First-principles data

According to DD-PBE0, O at an interstitial site in amorphous InGaZnO4 formed by cooling at 270 K/ps (at a site where it rests at charge 0 as a peroxide ion, with O bonded to Zn at 2.02 Å, Ga at 2.06 Å, and O bonded to Ga at 1.98 Å, Zn at 2.03 Å) (remark: a learned potential made the glass; not checked against measurements, and a related check on crystals missed; a single hole may be bound too weakly; one site in one model; includes a lasting rearrangement of the glass) has an E_c − ε(0/1-) of 1.53 eV, an E_c − ε(1-/2-) of 1.76 eV, an ε(0/1-) − E_v of 2.09 eV and an ε(1-/2-) − E_v of 1.85 eV. At the transition-state theory on r2SCAN+rVV10 level, a full inhibitor layer of trimethylamine (bound by NMe3 → NMe3*) on a-HfO2 slab with 6.7 surface OH per nm² (1.19 nm² cell, 1.7 molecules per nm²) (remark: this method missed its lab check on layers' densities and losses; one more molecule would fit; one patch of a glass that a learned potential made; this layer may not form) shows a base-10 logarithm of the rate constant for desorption of the intact molecule in s⁻¹ at 150 °C of 10.2, a base-10 logarithm of the rate constant for desorption of the intact molecule in s⁻¹ at 250 °C of 11.5, a base-10 logarithm of the rate constant for desorption of the intact molecule in s⁻¹ at 350 °C of 12.4 and a base-10 logarithm of the rate constant for desorption of the intact molecule in s⁻¹ at 450 °C of 13.0. According to r2SCAN+rVV10, WF6 on α-quartz SiO2(0001) with 9.7 geminal silanols per nm² (coverage 0.70 per nm², intact) has a minimum non-bonding separation of adsorbate W from surface O of 3.73 angstrom and a maximum change in W–F bond length upon adsorption of 0.010 angstrom. At the HSE06 on r2SCAN+rVV10 geometries level, polar orthorhombic (Pca21) Hf0.5Zr0.5O2 with La on 12.5% of the cation sites and Nb on 12.5% of the cation sites (stress-free, one quasi-random Hf12Zr12La4Nb4O64 cell) (remark: not checked against measurements) shows a calculated bandgap (counting any defect levels) of 4.53 eV.